Calculated properties

| Formula | Space group | Case | Method | Remark | Result | lab value |
|---|---|---|---|---|---|---|
| Sb2O3 | Pccn | +1% biaxial strain in the (010) plane | DFT (PBEsol) | - | electron band mass 0.54 m₀ | - |
| ZnSiO3 | #160 | - | SevenNet-l3i5+D3(BJ) (machine-learned potential) | - | incompressibility 80 GPa | ZnSiO3 (clinopyroxene P21/c): bulk modulus = 68 GPa (high-pressure phase) |
| Ga6TeSe2S3 | - | 2D sheet, -0.8% uniaxial strain along a shortest lattice vector | r2SCAN meta-GGA | doubtful | ionization potential (IP) 6.24 eV | - |
| zinc-blende Si0.5Ge0.5 | #216 | +1.6% biaxial strain in the (110) plane, other dimensions held | MS2 | - | strain energy 7.558 meV atom⁻¹; ⟨σ_∥⟩ (tension positive) 3.362 GPa | - |
| Re2Mg2O7 | #227 | - | DFT (PBEsol) | - | average volume per atom 11.4 Å^3/atom | - |
| InScY2N4 | #160 | - | SevenNet-l3i5 (machine-learned potential) | - | shear modulus (VRH average) 88.88 GPa; E_VRH 228.0 GPa; elastic modulus C11 309.1 GPa; elastic modulus C12 120.7 GPa; elastic modulus C13 102.3 GPa; elastic modulus C33 305.6 GPa | - |
| α-SnS | Pnma | +2.4% biaxial strain in the (100) plane | HSE06@PBE | - | calculated energy band gap 1.63 eV | unstrained SnS (Pnma): band gap = 1.08 eV (300 K, optical absorption) |
| Al2O3 | R-3c | on the lattice of Ga2O3 | DFT (PBE) | - | calculated energy band gap 4.13 eV | unstrained Al2O3 (α (corundum), R-3c): band gap = 9.0 eV (approximate value) |
| CuAu-I-type GaAs0.5Sb0.5 | - | +1.2% biaxial strain in the (001) plane | r2SCAN meta-GGA | without LO-TO splitting | highest-frequency Γ mode without LO–TO splitting 240 cm^-1 | - |
| MoSSe | #156 | - | PBE+D3(BJ) | - | average volume per atom 18.4 Å^3/atom | - |
| AlBNP | P3m1 | - | r2SCAN meta-GGA | without LO-TO splitting | highest-frequency Γ mode without LO–TO splitting 833 cm^-1 | - |
| α-cristobalite SiO2 | P41212 | - | DFT (PBEsol) | doubtful | lattice parameter c 7.040 Å | a = 4.97, c = 6.92 Å (α cristobalite) |
| NbHfO4 | #141 | +1.5% biaxial strain in the (100) plane | revPBE | - | calculated energy band gap 0.00 eV | - |
| PtSe2 | #164 | on the lattice of SnSe2 | HSE06 hybrid DFT | - | calculated energy band gap 0.89 eV | PtSe2 (1T, P-3m1): band gap = 0.62 eV (film, bilayer, scanning tunneling spectroscopy) |
| Ir3Ti3GeSi2 | #174 | - | SevenNet-0 (machine-learned potential) | - | shear modulus (VRH average) 41.06 GPa; E_VRH 115.2 GPa; elastic modulus C11 271.4 GPa; elastic modulus C12 174.4 GPa; elastic modulus C13 170.0 GPa; elastic modulus C33 227.3 GPa | - |
| Cd6S5Se | P3m1 | - | DFT (PBE) | - | average volume per atom 26.8 Å^3/atom | - |
| ordered AlSe0.5S0.5 | #31 | - | DFT (PBE) | - | low-frequency dielectric constant 9.2 | - |
| MgCdZn2O4 | P1 | P1 order with 73% unlike pairs | DFT (PBE) | - | electron band mass 0.18 m₀ | - |
| ordered Hf0.5Ti0.5O2 | #47 | -2.4% uniaxial strain along [100] | DFT (PBEsol) | - | harmonic average of the effective mass of holes over crystal directions 2.671 m₀; strain energy 8.282 meV atom⁻¹; uniaxial stress σ (positive in tension) -9.611 GPa | - |
| AuPd | #227 | - | EAM (force field) | - | E − E(R-3m ordering) 0.148 meV atom⁻¹ | - |
| GaAlIn2O6 | #146 | - | DFT (PBE) | - | electron band mass 0.22 m₀ | - |
| GeSb2S4 | #160 | +1% uniaxial strain along [0001], other dimensions held | LAK | - | electron band mass 0.28 m₀ | - |
| MoTiSi2 | #47 | - | DFT-LDA | - | aggregate shear-wave velocity V_S 3.788 km s⁻¹; Debye temperature (elastic) 525.1 K | - |
| ScBi2AlO6 | R3 | - | SevenNet-l3i5 (machine-learned potential) | - | average volume per atom 12.7 Å^3/atom | - |
| GeTiO4 | #65 | on the lattice of GeSiO4 | DFT (PBEsol) | - | frequency of the lowest Γ-point optical mode (negative values denote imaginary frequencies) -127.0 cm^-1; average high-frequency dielectric constant 5.583; long-wavelength index of refraction (isotropic average) 2.363 | - |
| Hg6S2SeTe3 | #8 | +2% biaxial strain in the (001) plane | Stillinger-Weber (force field) | - | strain energy 4.805 meV atom⁻¹; ⟨σ_∥⟩ (tension positive) 1.290 GPa | - |
| AlMg | #123 | - | PET-MAD-S 1.6 (machine-learned potential) | - | incompressibility 56 GPa | - |
| TaWS2Se2 | #6 | - | PBE+D3(BJ) | - | ΔE_f -0.86 eV atom⁻¹ | - |
| TaScSr2O6 | #15 | - | DFT (PBEsol) | - | ΔE_f -3.29 eV atom⁻¹ | - |
| Ge2SbGaSe5 | P3m1 | - | rev-vdW-DF2 | - | average volume per atom 23.5 Å^3/atom | - |
| SrPbTi2O6 | Pmm2 | - | MACE-MPA-0 (machine-learned potential) | - | shear modulus (VRH average) 49.83 GPa; E_VRH 123.7 GPa; Poisson's ratio ν_H in the Hill approximation 0.241; polycrystalline longitudinal elastic wave velocity v_l 4.821 km s⁻¹; aggregate shear-wave velocity V_S 2.816 km s⁻¹; Debye temperature (elastic) 396.9 K | - |
| Zn2HgCdS4 | #156 | - | Stillinger-Weber (force field) | - | incompressibility 83 GPa | - |